Computed values

1. AlCuTeS in Cc, vacancy on the Te sublattice: DD-RSH-CAM transition level above valence band (+2/0) 0.72 eV, transition level below conduction band (+2/0) 2.26 eV, transition level above valence band (0/-1) 2.10 eV, transition level below conduction band (0/-1) 0.88 eV
2. monoclinic gallium sesquioxide, vacancy on the O sublattice next to substitutional C on the O site: PBE0 transition level above valence band (+2/0) 3.18 eV, transition level above valence band (0/-2) 4.12 eV
3. ordered Ba0.25Sr0.75O(210) in Pm-3m, outermost layer BaSrO2, subsurface Sr2O2, from the bulk band edges: r²SCAN electron affinity 0.33 eV
4. Ir7Mg4As6 in Im-3m: r²SCAN states at Fermi level with spin-orbit coupling 0.34 per eV per atom